W_Si in 3C-SiC (F4̄3m) (q = +2) was studied in PBEsol (partly with r2SCAN force constants) + T-matrix (remark: not checked against measurements; the defect's scattering is probably a little low; a weak resonance can come from the cell's size; from a small supercell, whose images affect the defect strongly), where its resonant phonon-scattering frequency equals 3.9 THz.
Feᵢ in cubic diamond (C) (q = -2) was studied in r2SCAN + T-matrix (remark: not checked against measurements), where its resonant phonon-scattering frequency equals 8.1 THz.